First-principles data

Task: estimate the HSE06 result for interstitial H near the interface of pseudomorphic Si0.5Ge0.5 on Si(001) (8.1 Å into the Si0.5Ge0.5 from interface 1, bonded to 1 Ge + 1 Si at charge +1, bonded to 1 Si at charge -1) (remark: one site in one model; this method missed its lab check).
Answer: isotropic Ge-73 hyperfine coupling constant of the atom with the largest spin density, charge state 0 -95.3 MHz